NbBr2Cl2 (P-1) by r2SCAN+D4 => mass per unit volume 3.82 g/cc, decomposition energy (negative if stable) 59 meV per atom
NaSrCdBi (F-43m) by r2SCAN meta-GGA => mass per unit volume 5.77 g/cc, decomposition energy (negative if stable) 134 meV per atom, E_coh per atom 2.12 eV/atom
MnVF4 (Cmmm) by r2SCAN+U => mass per unit volume 3.91 g/cc
MnPdTe4 (C2/m) by r2SCAN+rVV10 => mass per unit volume 7.33 g/cc, decomposition energy (negative if stable) 22 meV per atom, E_coh per atom 3.34 eV/atom, density of states at the Fermi level 0.39 per eV per atom